C10H21ClCuN3Si [P-1]
functional: r2SCAN+rVV10 shifted to the HSE06 gap
refractive index at 589 nm (at 17° from c): 1.64
refractive index at 589 nm (at 60° from a): 1.70
refractive index at 589 nm (at 36° from b): 1.74

Ir₃PdAl₄ [P4/mmm, no. 123]
functional: DFT (r2SCAN)
absorption of a small sphere in water (400 to 700 nm): 20 μm²/μm³
absorption of a small sphere in water (700 to 1350 nm): 7.3 μm²/μm³

Y₂SiCl₂ [P-3m1, no. 164]
functional: r2SCAN+rVV10
mean Bader charge (Y): 1.84 e
mean Bader charge (Si): -2.07 e
mean Bader charge (Cl): -0.80 e

Zr3RuGa3Ge2 [P-62m]
functional: DFT (r2SCAN)
field gradient Vzz (Ge): -8.33 ×10²¹ V/m²
field gradient's asymmetry (Ge): 0.00
quadrupole coupling size (Ge): 39.5 MHz
highest NQR line (Ge): 6.58 MHz

LaTh₃Se₄ [Cmmm, no. 65]
functional: r2SCAN+rVV10
volume: 26.4 Å³ per atom

KCd₂MnBr₈ [P-1, no. 2]
functional: r2SCAN+U+rVV10 shifted to the HSE06 gap
refractive index at 589 nm (at 47° from c): 0.95
refractive index at 589 nm (at 30° from b): 1.37
refractive index at 589 nm (at 44° from c): 1.87

LiSrCeS₃ [Pnma, no. 62]
functional: DFT (r2SCAN)
mean electron effective mass: 3.50 electron masses

SrSi₂O₅ [Cmce, no. 64]
functional: DFT (r2SCAN)
electrons per atom (filled shells, Si 3p): 0.9
band centre from the valence band top (filled shells, Si 3p): -5.43 eV
electrons per atom (filled shells, O 2p): 5.2
band centre from the valence band top (filled shells, O 2p): -3.27 eV

Ca3Pt2As4 [C2/m]
functional: DFT (r2SCAN)
bulk modulus: 77 GPa

YRhZn2 [Cmcm]
functional: DFT (r2SCAN)
interband ε2 (0.5 eV): 72
interband ε2 (0.75 eV): 50
interband ε2 (1 eV): 38
interband ε2 (1.25 eV): 34
interband ε2 (1.5 eV): 25
interband ε2 (2 eV): 14

InSbSe4 [P2/m]
functional: hybrid DFT (HSE06)
computed least direct gap: 0.71 eV
computed band gap with spin-orbit coupling: 0.11 eV
computed least direct gap with spin-orbit coupling: 0.72 eV

Li₄Mn₃Sn(PO₄)₄ [Pm, no. 6]
functional: r2SCAN+U
Curie Weiss temperature: -36 K

(N₂H₅)(N₅) [P2₁/c, no. 14]
functional: r2SCAN with spin–orbit coupling
valence spin splitting: 0.00 meV
valence spin splitting coefficient α: 0.00 eV Å
conduction spin splitting: 0.00 meV
conduction spin splitting coefficient α: 0.00 eV Å

BaLa₂NbN₄ [Cmcm, no. 63]
functional: DFT (r2SCAN)
states at the Fermi level: 0.37 per eV per atom

Ni₅Pt₆Sn [Immm, no. 71]
functional: DFT (r2SCAN)
resistivity times mean free path along worst axis: 11.5 ×10⁻¹⁶ Ω m²
spin polarisation of current: 59 %

Zr₂IrSi₂ [P4/mbm, no. 127]
functional: DFT (r2SCAN)
interband ε2 (3 eV): 20
interband ε2 (5 eV): 10

Co₃Al₉Si [P6₃/mmc, no. 194]
functional: DFT (r2SCAN)
colour CIELAB (L*): 81
colour CIELAB (a*): 0.00
colour CIELAB (b*): 3
colour CIELAB (C*): 3

HfRhPdCu [Pmmm, no. 47]
functional: DFT (r2SCAN)
plasma frequency: 2.73 eV
rms Fermi velocity: 5.05 ×10⁵ m/s
resistivity times mean free path: 40.7 ×10⁻¹⁶ Ω m²
lowest plasma frequency: 2.56 eV
highest plasma frequency: 2.91 eV
resistivity times mean free path along best axis: 38.8 ×10⁻¹⁶ Ω m²

CsTl2CuCl5 [I422]
functional: r2SCAN+U+rVV10
sizes of spin moments (with spin-orbit coupling, Cu): 0.55 μB

HfMoAs [P-62m]
functional: DFT (r2SCAN)
formation energy: -0.74 eV per atom

Cr₂RhPt [I-4m2, no. 119]
functional: DFT (r2SCAN)
plasma frequency: 3.31 eV
rms Fermi velocity: 2.36 ×10⁵ m/s
resistivity times mean free path: 12.0 ×10⁻¹⁶ Ω m²
lowest plasma frequency: 2.29 eV
highest plasma frequency: 3.71 eV
resistivity times mean free path along best axis: 9.82 ×10⁻¹⁶ Ω m²

Co₄B₆O₁₃ [I-43m, no. 217]
functional: r2SCAN+U
electrons per atom (filled shells, Co 3d): 7.2
band centre from the valence band top (filled shells, Co 3d): -2.38 eV
electrons per atom (filled shells, B 2p): 1.1
band centre from the valence band top (filled shells, B 2p): -6.43 eV
electrons per atom (filled shells, O 2p): 5.0
band centre from the valence band top (filled shells, O 2p): -3.96 eV

FrRbTe2 [Pnma]
functional: r2SCAN+rVV10
energy above hull: 42 meV/atom
density: 4.60 g/cm³
formation energy with spin-orbit coupling: -0.989 eV/atom

BaMgBiI [R-3m, no. 166]
functional: r2SCAN+rVV10
electron density of states mass: 1.2 m_e
effective density of conduction states at 300 K: 3.4e+19 per cm³
distance to the next conduction band: 0.25 eV
hole mass: 1.1 m_e
hole density of states mass: 2.3 m_e
effective density of valence states at 300 K: 8.6e+19 per cm³